First-principles data

bare Co(0001), N atom (in C6H18N3Ti; bonded to 2 C and Ti, and to Co of the surface) of the adsorbed product of the step Ti(NMe2)4 → Ti(NMe2)3* + NMe2*, coverage 1.19 per nm² / PBEsol ΔSCF on r²SCAN+rVV10 geometries (remark: its lab check passed, but had no case like this; the product may have lower forms) / N 1s binding energy (referenced to the Fermi level, calibrated to one measured line): 398.47 eV
(Si, Ti)-codoped t-ZrO2 (P42/nmc) with dopants on 3.12% and 3.12% of cation sites, respectively, σ = 0, single SQS configuration, Zr30SiTiO64 / DFT (LDA) (remark: not checked against measurements) / mean electronic dielectric constant: 5.58
HfO2 (Pca21), N on O's site next to Si on Hf's site, charge -1, at a 4-fold site of O, C1 symmetry, local vibrational mode: the highest of 3 / HSE06 at r²SCAN's lattice (remark: its lab check passed, but had no case like this; the structure may be metastable in r2SCAN) / harmonic wavenumber ν̃: 888 cm^-1
cubic ordered In0.25Al0.75P (P-43m), In-site Ni (NiIn), ordered alloy / DFT-HSE06 (remark: less sure for a partly filled d or f shell; the host's gap may be too narrow; this method missed its lab check) / ε(0/−) − E_v: 0.59 eV / E_c − ε(0/−): 1.81 eV
monoclinic GaInO4Zn (P2/m), Ga-site Sn next to a vacancy on the Zn sublattice (SnGa–VZn), ordered-cation model, N↑ − N↓ equivalent to 1 μB at q = +2 and 0 μB at q = +1 / DFT-r2SCAN (remark: one charge is never the lowest (negative U); from an extrapolated curve; such barriers missed their lab check, and real ones can be far lower) / height of the crossing point above the initial-state minimum in the configuration coordinate diagram, electron capture at q = +2: 0.03 eV / Marcus activation energy for electron capture by the defect in charge state +2: 0.08 eV / classical hole capture barrier at charge +1 from the configuration coordinate diagram: 0.22 eV / E_b (Marcus), hole capture, q = +1: 0.25 eV
gaseous Nb(iPr)Cl4⁺, doublet, cation of: tetrachloro(isopropyl)niobium / ωB97X-D3(BJ) / zero-point vibrational energy: 2.665 eV
dissociation of adsorbed C2H4 into 2 adsorbed CH2 on Rh(100) / optB88-vdW//rev-vdW-DF2 (remark: the same calculation in rev-vdW-DF2 missed its lab check) / activation barrier relative to the adsorbed reactant: 1.23 eV / TS energy vs. gas-phase reactant: -0.16 eV
unterminated 4H-SiC(11-20) surface, surface C atom (bonded to C and 2 Si; 0.5 Å above the adsorbate-free surface's top heavy atom) beside adsorbed atomic O, at a coverage of 0.93/nm² / r²SCAN on r²SCAN+rVV10 geometries (remark: a bond of the surface opens) / C Bader charge (ground state): -1.54 e / QTAIM charge of C in the presence of the core hole, including the hole's charge: -1.63 e
Si substituting for Ti at the coincidence interface of C54 TiSi2(001) with N-terminated wurtzite AlN(000-1), antisite density one per 0.79 nm², 4:9 coincidence cell, 0.1° rotation, AlN strained by 2.5% and 1.9%, cell setting with a shortest and c longest / RPBE (remark: not checked against measurements; an idealized interface, with no sites tried inside the AlN) / E_seg,min (from a substitutional site in bulk TiSi2, negative if bound): -2.73 eV
Se-substituted tetragonal ZrO2 (P42/nmc) with Se on 6.25% of the anion sites, fully relaxed Zr32O60Se4 supercell / r²SCAN+rVV10 (remark: the tetragonal cell is distorted, and is tetragonal only on average) / mean Zr bond length: 2.148 Å
beta-N4Si3, Si-site P next to Si-site Ti (PSi–TiSi), charge 0, spin 1/2, about C1 symmetry, nucleus: Si with 4 N at 1.67 to 1.74 Å, 2.98 Å from the atom with the most spin / PBEsol on HSE06 geometries / ∫(ρ↑ − ρ↓) dV over the atom's Voronoi cell: 0.007 electrons
2H-MoTe2 (P63/mmc), Sr on Mo's site / r²SCAN+rVV10 with HSE06 band edges / ε(−/2−) − E_v: 0.82 eV / E_c − ε(−/2−): 0.37 eV
In-Ga-O in the amorphous phase (In:Ga at. ratio 2:1), O atom (bonded to 4 In; 2.92 Å from the defect) at interstitial H (charge +1; as a hydroxyl; nearest metals In at 2.6 Å, In at 2.8 Å, In at 2.8 Å, Ga at 3.3 Å and In at 3.6 Å) / LAK on r²SCAN geometries (remark: such values missed their lab check; a learned potential made the glass) / electric quadrupole coupling constant C_Q of the O-17 nucleus: 1.33 MHz
In-Ga-O in the amorphous phase (In:Ga at. ratio 1:5), In atom (bonded to 5 O; 3.87 Å from the defect) at an O vacancy holding two H (charge +2; as one H on metal and a hydroxyl; the missing O was bonded to 3 Ga; nearest metals Ga at 1.9 Å, Ga at 2.2 Å, Ga at 2.3 Å, In at 3.5 Å and Ga at 3.7 Å) / DFT-r2SCAN (remark: such values missed their lab check, which had only other elements; a learned potential made the glass) / ¹¹⁵In quadrupole coupling C_Q (eQV_zz/h): -292 MHz / asymmetry parameter η of the electric field gradient tensor: 0.67
reaction Ru(C6H6)(chd)* → Ru(chd)* + C6H6* on Ru(10-15) precovered with 11.8 H per nm², 1.69 nm² cell, chd: 1,3-cyclohexadiene / harmonic transition-state theory on optB88-vdW//rev-vdW-DF2 (remark: the same calculation in rev-vdW-DF2 missed its lab check on clean surfaces' barriers; an adsorbate's ring lies on the surface, and has nearly left its metal; may be too fast, as any rise to the separated fragments isn't counted) / log10 of the forward rate constant in s⁻¹ at 200 °C: 9.9 / log10 of the forward rate constant in s⁻¹ at 300 °C: 10.5 / log10 of the forward rate constant in s⁻¹ at 400 °C: 11.0
Ga-Zn-O in the amorphous phase (Ga:Zn at. ratio 5:1), O atom (bonded to 3 Ga and 1 Zn; 3.02 Å from the defect) at interstitial H (charge -1; as a hydroxyl; nearest metals Ga at 2.4 Å, Zn at 2.5 Å, Zn at 2.5 Å, Ga at 2.6 Å and Ga at 2.7 Å) / DFT-r2SCAN (remark: not checked against measurements; a learned potential made the glass; metals trap two of the electrons; includes a lasting rearrangement of the glass; without the cell's charged background, about 0.2 eV higher per unit of positive charge; with the core hole its sign may differ) / O 1s XPS binding energy shift (initial-state approximation) referenced to the mean of all O sites in the defect-free film: 0.17 eV / initial-state O 1s core-level binding energy shift relative to the same atom in the defect-free structure: 0.12 eV
sapphire (Al2O3), Al-site C (CAl), net magnetization 0 μB (q = -1), 1 μB (q = -2), metastable geometry for q = -1 / DD-r²SCAN (remark: it has rearranged away from the named sites; one charge is never the lowest (negative U)) / ε(−/2−) − E_v: 6.69 eV / E_c − ε(−/2−): 3.46 eV
wet etching of the Si-O bond of SiF3-OAl(OH)3⁻ by H3PO4 (cluster model of a silicate of Al), 3 additional explicit H₂O, etchant at 1 mol L⁻¹, associative reaction path / PBE0-D3(BJ)/SMD//B3LYP-D4 (remark: this method missed its lab check; in ωB97M-V/SMD it lies below a neighboring minimum, so is no barrier from that side; includes the metal's uptake of water; the metal may hold too few waters; forms with a further bridge, which can be much lower, were left out) / Gibbs energy ΔG of transition state 2 (transfer of hydrogen) relative to the infinitely separated reactants at 25 °C: 0.8 kJ/mol
the reaction Ti(CH2)(CH3)Cp2* → Ti(CH3)Cp2* + CH2* on Si-terminated TiSi(210) (axes b < c < a) / optB88-vdW//rev-vdW-DF2 (remark: the same calculation in rev-vdW-DF2 missed its lab check) / activation barrier relative to the adsorbed reactant: 0.82 eV
amorphous indium gallium zinc oxide with an atomic ratio of In:Ga:Zn = 4:1:1, In atom (bonded to 4 O; to 5 O without the defect; 2.27 Å from the defect) at an O vacancy with one H 4.2 Å away (charge -1; as H on metal; the missing O was bonded to 1 In and 2 Ga; the metals nearest to the vacant site are Zn at 1.7 Å, In at 1.8 Å, In at 2.3 Å, In at 2.4 Å and Ga at 3.5 Å) / DFT-r2SCAN (remark: not checked against measurements; a learned potential made the glass; metals trap two of the electrons, and in HSE06 such forms are almost never as stable as charge +1; without the cell's charged background, about 0.2 eV higher per unit of positive charge; with the core hole its sign may differ) / In 1s XPS binding energy shift (initial-state approximation) referenced to the mean of all In sites in the defect-free film: 0.88 eV / initial-state In 1s core-level binding energy shift relative to the same atom in the defect-free structure: 0.37 eV
Si/Ti-terminated (0001) face of Ti5Si3 with one nickel atom substituted at a top-layer silicon site / BEEF-vdW on rescaled rev-vdW-DF2 geometries (remark: the same calculation in rev-vdW-DF2 missed its lab check on pure metals) / substitutional incorporation energy of Ni from its ferromagnetic elemental solid, with the displaced Si placed in solid Si: 1.38 eV / energy change on moving the impurity to this site from an equivalent site 5.1 Å below the surface: -0.24 eV
clean Si(001)-2×1, reaction NH3(g) → NH2* + H* (dissociative adsorption) at neighbouring atoms of two dimers in one row (bare Si and bare Si), 2.36 nm² cell / rev-vdW-DF2//r²SCAN+rVV10 (remark: r2SCAN+rVV10 missed its lab check on barriers; a state with two lone dangling bonds may have a lower, spin-polarized form) / barrier height referenced to the adsorbed state: 0.82 eV / ΔE_TS with reactants at infinite separation as reference: -0.65 eV / reverse activation barrier E_a(rev): 1.09 eV
α-In2Se3-type monolayer of GaInS3 (S-Ga-S-In-S from the bottom), polar phase with the 4-coordinated metal on the bottom, coherent switching, fixed cell / r²SCAN+rVV10 (remark: not checked against measurements) / polar-to-reversed switching barrier: 562.05 meV per 5-atom cell / reverse switching barrier (reversed → polar): 4.50 meV per 5-atom cell
cubic RuSi (Pm-3m), B interstitial next to a vacancy on the Ru sublattice (B_i–V_Ru) / RPBE + defect scattering theory (remark: not checked against measurements) / residual resistivity increase per at.% of defects, dilute limit: 11.9 μΩ cm per at.%
In-Zn-O in the amorphous phase (In:Zn at. ratio 1:3), O atom (bonded to 3 Zn; to 4 Zn without the defect; 2.60 Å from the defect) at interstitial H (charge +1; as a hydroxyl; nearest metals Zn at 2.3 Å, Zn at 2.4 Å, Zn at 2.5 Å, Zn at 2.8 Å and In at 3.3 Å) / DFT-r2SCAN (remark: not checked against measurements; a learned potential made the glass; includes a lasting rearrangement of the glass; without the cell's charged background, about 0.2 eV higher per unit of positive charge; with the core hole its sign may differ) / O 1s XPS binding energy shift (initial-state approximation) referenced to the mean of all O sites in the defect-free film: -0.85 eV / initial-state O 1s core-level binding energy shift relative to the same atom in the defect-free structure: -0.49 eV
SiH2I2* → SiHI2* + H* over Si-terminated NiSi2(111) in the presence of 7.8 CO per nm², periodic surface cell of 1.15 square nanometres / r²SCAN+rVV10//rev-vdW-DF2 (remark: the same calculation in rev-vdW-DF2 missed its lab check on clean surfaces' barriers; the layer has a lower arrangement that the search missed; the surface itself rearranges; counts from the reactant's rearranged layer; the top may be too high, as its layer is in a higher form than the reactant's; the layer is metastable; it binds differently on the clean surface) / transition-state energy relative to that on the clean surface, both referenced to the gas phase: 0.29 eV
hexagonal AlCTa2 (P63/mmc), Mn interstitial (Mn_i) / RPBE on r²SCAN geometries / Mn site moment, m(Mn): 2.03 μ_B
the product complex of the gas-phase abstraction AlH(CH3)2 + O → AlH(CH2)(CH3) + OH, triplet / PW6B95-D3(BJ)//ωB97X-D3(BJ) (remark: not checked against measurements) / H − H(separated reactants) at 298 K: -228.2 kJ/mol
w-AlN, Al-site Sr (SrAl), M_tot = 2 μ_B at q = +1, M_tot = 1 μ_B at q = 0 / DD-r²SCAN (remark: such barriers missed their lab check, and real ones can be far lower) / E_b (Marcus), hole capture, q = 0: 0.05 eV
beta-Ga2O3 (C2/m), Ga-site Mg next to Ga-site Zn (MgGa–ZnGa), q = -1, S = 1/2, 4-fold and 6-fold coordinated Ga sites with mean O–Ga distances of 1.84 and 2.00 Å, approximate C1 symmetry / PBEsol on HSE06 geometries / total spin-up minus spin-down population of the Ga atoms: -0.01 electrons / total spin-up minus spin-down population of the Mg atoms: 0.00 electrons / total spin-up minus spin-down population of the O atoms: 0.99 electrons / total spin-up minus spin-down population of the Zn atoms: 0.02 electrons
adsorbate-free W(110), C atom (bonded to H and 2 C, and to W of the surface; one of 2 alike) of intact adsorbed Pt(MeCp)Me3, at a coverage of 0.88/nm² / RPBE ΔSCF on r²SCAN+rVV10 geometries (remark: its lab check passed, but had no case like this; partly dissociated, with a bond stretched by over 18%; at best metastable, as a reacted form is lower) / C 1s binding energy (referenced to the Fermi level, calibrated to one measured line): 283.69 eV
the gas-phase protolysis MoI4 + CH3CH(CH3)OH → Mo(CH3CH(CH3)O)I3 + HI / transition-state theory with Eckart tunneling on ωB97M-V//ωB97X-D3(BJ) (remark: this method missed its lab check on rates) / decadic logarithm of the fraction of reactive collisions in the infinite-pressure limit at 100 °C: -7.3 / decadic logarithm of the fraction of reactive collisions in the infinite-pressure limit at 200 °C: -6.9 / decadic logarithm of the fraction of reactive collisions in the infinite-pressure limit at 300 °C: -6.7 / decadic logarithm of the fraction of reactive collisions in the infinite-pressure limit at 400 °C: -6.5